[r2SCAN] BaAg2SnTeS2Se (P1) (remark: doubtful: the cell and its end members may not have kept one structure): mixing energy relative to BaAg2SnS3Se and BaAg2SnTe3Se in the P1 structure = 17.93 meV per atom